Task: estimate the transition-state theory on r2SCAN+rVV10 with PBEsol's prefactor result for a single Mo adatom at a B step (with a triangular microfacet) of Rh(111) (remark: this method missed its lab check on barriers; the adatom is metastable, as it's lower once it enters or rearranges the surface; the slab's magnetism may be an artefact).
Answer: rate per path of hopping along the step's foot (25 °C) 1800 s⁻¹, rate per path of hopping along the step's foot (100 °C) 110000 s⁻¹, rate per path of hopping along the step's foot (250 °C) 1.3e+07 s⁻¹ and rate per path of hopping along the step's foot (400 °C) 1.7e+08 s⁻¹

Q: What does transition-state theory on RPBE with r2SCAN+rVV10's prefactor give for the Ru monomer at an A step (square microfacet) on Cu(111) (remark: the same calculation in r2SCAN+rVV10 missed its lab check on barriers; the adatom is metastable, as it's lower once it enters or rearranges the surface)?
A: The rate per path of hopping along the step's foot (25 °C) is 640000 s⁻¹, the rate per path of hopping along the step's foot (100 °C) is 1.4e+07 s⁻¹, the rate per path of hopping along the step's foot (250 °C) is 5e+08 s⁻¹ and the rate per path of hopping along the step's foot (400 °C) is 3.5e+09 s⁻¹.